Calculated properties

We ran DD-r²SCAN on Mn on Si's site in 3C-SiC in F-43m (in its lowest form at each charge) (remark: not checked against measurements) and found that its V$_{rel}$ (q = 0) is 3.1 Å3, its (dE_f/dε_∥)_min over orientations, (001) biaxial strain, tension positive, q = 0 is -103 meV/%, its maximum dE_f/dε over defect orientations for biaxial tensile strain in the (001) plane, charge state 0 is 21 meV/%, its minimum ∂E$_{form}$/∂ε over orientations, uniaxial tension along [110] with lateral relaxation, charge state 0 is -55 meV/% and its strain derivative of the defect formation energy for uniaxial stress along [110] (tensile strain positive), charge state 0, maximum over defect orientations is 11 meV/%.

We ran r2SCAN on an O atom (neighbours Ga at 1.97 Å (which has 4 O), Ga at 1.99 Å (4 O), Ga at 2.02 Å (4 O), Zn at 2.20 Å (5 O); 2.43 Å from the defect) at an O vacancy (charge +2; the missing O was bonded to 1 Ga and 2 Zn; nearest metals Zn at 1.9 Å, Ga at 2.1 Å, Zn at 2.6 Å, Zn at 2.8 Å and Zn at 3.3 Å) in a-InGaZnO$_{4}$ (remark: not checked against measurements; a learned potential made the glass; without the cell's charged background, about 0.2 eV higher per unit of positive charge; with the core hole its sign may differ) and found that its initial-state O 1s core-level shift (CLS) from the mean O binding energy in the defect-free film is 0.94 eV and its initial-state ΔBE(O 1s) vs. the same atom without the defect is 1.05 eV.

We ran r²SCAN on r²SCAN+rVV10 geometries on Zn in place of Al at the 180° domain wall on (11-20) in wurtzite AlN (the armchair inversion boundary, charge -1, one defect per 107 Å² of wall, wall moving held flat) (remark: not checked against measurements) and found that its total barrier to moving the same area of domain wall with no defect present is 2.048 eV.

When B2 ScAg in Pm-3m is calculated with r²SCAN with spin–orbit coupling (remark: not checked against measurements), the ballistic conductance per unit area across the (001) plane is 0.678 ×10¹⁵ S/m², the ballistic conductance per unit area across the (110) plane is 0.759 ×10¹⁵ S/m², the ballistic conductance per unit area across the (111) plane is 0.801 ×10¹⁵ S/m² and the ⟨G/A⟩ in the ballistic limit, averaged over all plane normals is 0.754 ×10¹⁵ S/m².

We ran transition-state theory on rev-vdW-DF2//r²SCAN+rVV10 on the reaction Ru(EtCp)2 → Ru(EtCp)* + EtCp* (Ru(EtCp)2 = bis(ethylcyclopentadienyl)ruthenium) at a full inhibitor layer of butanethiol (bound by BuSH → C4H9S* + ½ H2; 6.1 per nm²) on bare Cu(111) (1.48 nm² cell, gas at 10 Pa) (remark: not checked against measurements; a surface atom is drawn up, over an unknown barrier; from a constrained structure, not a true saddle; its electronic state is in doubt; with estimated vibrations) and found that its log10 of the forward rate constant from the adsorbed state (s⁻¹) at 250 °C is -29.1.

When the etch step *NbF3 + *F → NbF4(g) (the Nb is an adatom, and takes F from the terrace) on Nb(110) with 0.8 F/nm² on the terrace (simulation cell with a 1.23 nm² cross-section parallel to the surface) is calculated with r²SCAN+rVV10, the ZPVE correction to the reaction barrier is -0.03 eV.

When the boron–vacancy pair in diamond-cubic germanium (at the measured lattice, charge 0, spin 1/2, about Cs symmetry, nucleus: Ge with 3 Ge at 2.47 to 2.54 Å, 3.61 Å from the atom with the most spin, mean of 2 alike) is calculated with r²SCAN on HSE06 geometries (remark: sensitive to the k-mesh), the net spin within the atom's Voronoi cell is 0.029 electrons.

When the CHF$_{2}$⁻ + CHF$_{2}$ channel of DEA to gaseous CHF$_{2}$CHF$_{2}$ (parent molecule: 1,1,2,2-tetrafluoroethane) is calculated with PBE0-D3(BJ)//ωB97X-D3(BJ) (remark: not checked against measurements), the E$_{th}$ (thermochemical, 0 K) is 3.31 eV.

When the reaction Ti(C6H6)2* → Ti(C6H6)* + C6H6* on Al-terminated γ-TiAl(110) is calculated with optB88-vdW//rev-vdW-DF2 (remark: this method puts whole depositions too far uphill), the ΔE$_{rxn}$ (species adsorbed separately) is -1.52 eV.

We ran transition-state theory on rev-vdW-DF2//r²SCAN+rVV10 on the reaction [C6H15O3Si]* + Ru(tmm)(CO)3 → [C6H15O3Si]Ru(tmm)(CO)2* + CO (Ru(tmm)(CO)3 = tricarbonyl(trimethylenemethane)ruthenium) at a full inhibitor layer of trimethoxy(propyl)silane (bound by Si(nPr)(OMe)3 → SiC6H15O3* + ½ H2; 1.8 per nm²) on bare Pt(111) (1.67 nm² cell, gas at 10 Pa) (remark: not checked against measurements; an unconfirmed saddle; with estimated vibrations) and found that its log10 of the forward rate constant from the adsorbed state (s⁻¹) at 250 °C is -5.0.

We ran optB88-vdW on rev-vdW-DF2 geometries on an ordered monolayer of the thiol C8H18S (R-SH → RS* + H*, R = octyl, H* on a surface anion) on bare wurtzite ZnO(10-10) (4.47 molecules per nm², 3 per cell) (remark: not checked against measurements) and found that its energy change per molecule on reaction of the gas with the uncoated surface (negative if energy is released) is -2.66 eV.

When θ-CuAl$_{2}$ with Zn substituted on Al sites at the (112)[1-10] symmetric tilt grain boundary (solute concentration at the boundary of 1 atom/0.83 nm²) is calculated with r2SCAN (remark: not checked against measurements; the fracture surfaces are metastable), the Δ(2γ_int) per solute atom in the Rice-Wang model, solute at its most stable site on either fracture surface (negative = embrittling) is -0.11 eV, the work of separation with solute minus that without, per area (solute at the most stable site of either fracture surface) is -0.02 J/m^2 and the solute segregation energy to the free surface of CuAl$_{2}$, substitutional bulk reference, most favourable site on either fracture surface (negative favours segregation) is -0.44 eV.

We ran PBEsol on interstitial fluorine in bixbyite diindium trioxide in Ia-3, no. 206 (most stable configuration on the diffusion path) (remark: not checked against measurements) and found that its minimum principal component of the elastic dipole tensor, charge state -1, Fermi level at the valence band maximum (positive for expansion) is 4.1 eV, its second-largest principal value of the elastic dipole tensor P$_{ij}$ at q = -1 with the Fermi level at the valence band edge (positive sign for expansion) is 7.4 eV and its maximum principal elastic dipole, charge -1, E$_{F}$ − E$_{VBM}$ = 0 (positive for expansion) is 7.4 eV.

When the surface reaction RhI$_{3}$* → RhI$_{2}$* + I* on the Si-terminated MnP-type RhSi(011) surface (axes b < a < c) is calculated with r²SCAN+rVV10//rev-vdW-DF2 (remark: this method puts whole depositions too far uphill), the ΔE$_{rxn}$ (species adsorbed separately) is -0.42 eV.

We ran rev-vdW-DF2 on the band of the O-H stretch of hydrogen-bonded OH bonded to Hf and Si (one mode per cell) at the reacting site before the step O-HfCl3* + H2O → O-HfCl2(OH)* + HCl (earlier: HfCl4 binds at O-H and loses Cl as HCl) on α-cristobalite SiO2(101) with 4.9 single silanols per nm² (1.6 nm² cell) (remark: such values missed their lab check in r2SCAN+rVV10) and found that its ω$_{harm}$ is 3392 cm⁻¹.

We ran ωB97M-V//ωB97X-D3(BJ) on the gas-phase dissociative ionization e⁻ + RhMe(CO)2 → Rh(CO)2 + CH3⁺ + 2 e⁻ (remark: not checked against measurements) and found that its E$_{th}$ (thermochemical, 0 K) is 12.01 eV.

When the gas-phase reaction [Sc(iPr)3]2 → 2 Sc(iPr)3 is calculated with a collision-limit estimate on PBE0-D3(BJ) (remark: not checked against measurements), the log10(k∞,max/s⁻¹) at 200 °C is 0.0, the log10(k∞,max/s⁻¹) at 300 °C is 3.7 and the log10(k∞,max/s⁻¹) at 400 °C is 6.3.

We ran PBEsol on r²SCAN+rVV10 geometries on a superlattice of alternating rutile TiO$_{2}$ and HfO$_{2}$ layers in the (100) orientation (1 and 1 cation planes in turn, stress-free, space group Cmm2, the ideal rutile cell's axes) (remark: not checked against measurements) and found that its mean Born effective charge Z*$_{aa}$ of Hf is 6.05 e, its avg. Hf Born effective charge (BEC, bb component) is 6.05 e, its average Born effective charge of Hf along the c axis is 6.20 e, its mean Born effective charge Z*$_{aa}$ of Ti is 5.34 e, its avg. Ti Born effective charge (BEC, bb component) is 5.34 e and its average Born effective charge of Ti along the c axis is 6.05 e.

We ran PBE0-D3(BJ)//ωB97X-D3(BJ) on dissociative electron capture by gaseous BCl$_{2}$(OSiH$_{3}$) to form the BCl$_{2}$⁻ anion and neutral SiH$_{3}$O (remark: not checked against measurements) and found that its E$_{th}$ (thermochemical, 0 K) is 5.03 eV.

When SnO2 (P42/mnm) with W on 6.25% of the Sn sites (1.7×10²¹ cm⁻³) (periodic array of neutral dopants, at the undoped r2SCAN lattice, no spin-orbit coupling) is calculated with LAK on r²SCAN geometries (remark: not checked against measurements; dopant states pin the Fermi level, so the carrier count is an estimate), the mean energy of the lowest majority-spin W d level in the conduction band (above the valence band edge) is 3.16 eV, the bottom of the lowest majority-spin W d level in the conduction band (above the valence band edge) is 3.10 eV, the top of the lowest majority-spin W d level in the conduction band (above the valence band edge) is 3.22 eV, the occupation of the lowest majority-spin W d state in the CB is 71 % and the share on W of the lowest majority-spin W d level in the conduction band is 69 %.

When an adlayer of atomic Mo on Mo/N-terminated β-Mo2N(001) (1.08 nm² cell) is calculated with rev-vdW-DF2 (remark: the surface itself rearranges; at best metastable in rev-vdW-DF2; lies above a mixture of thinner and denser layers in rev-vdW-DF2), the eΦ at an adsorbate coverage of 9.3 per nm² is 4.57 eV and the Bader net charge per adsorbed species (mean) at 9.3/nm² is 0.13 e.

We ran B2GP-PLYP-D3(BJ)//ωB97X-D3(BJ) on gaseous SbFBr2 (name: dibromofluoroantimony) (remark: not checked against measurements) and found that its IP_vert is 10.32 eV, its adiabatic ionization energy is 10.06 eV, its EA_vert is 0.47 eV, its adiabatic electron affinity E$_{ea}$ is 1.87 eV and its anion VDE is 3.50 eV.

When a vacant nitrogen site adjacent to aluminum incorporated on the silicon sublattice in beta-trisilicon tetranitride (ground-state structure at each charge state q) is calculated with DD-r²SCAN (remark: the supercell may bias an open shell's anisotropy; not checked against measurements), the minimum principal component of the elastic dipole tensor, charge state -1, Fermi level at the valence band maximum (positive for expansion) is -4.7 eV, the second-largest principal value of the elastic dipole tensor P$_{ij}$ at q = -1 with the Fermi level at the valence band edge (positive sign for expansion) is 4.5 eV and the maximum principal elastic dipole, charge -1, E$_{F}$ − E$_{VBM}$ = 0 (positive for expansion) is 9.9 eV.

When one NH3 molecule in amorphous SiBCN with 8% H (modelled as Si28B24N54C8H10) (at one cell's bottleneck, in a ring of 6 Si, 3 B, 2 C and 7 N atoms, centred 1.44 Å from the nearest atom of the undisturbed glass, closest contact N to H 1.99 Å) is calculated with r²SCAN+rVV10 (remark: the glass is a bond-switching model; for the intact gas, which may also react with the glass), the length of the activated jump is 4.1 Å, the largest net host-atom displacement for the hop across the barrier is 0.8 Å, the single-hop migration barrier from the shallower site (coarser settings) is 1.11 eV and the single-jump E$_{a}$ from the more stable side (coarser settings) is 1.91 eV.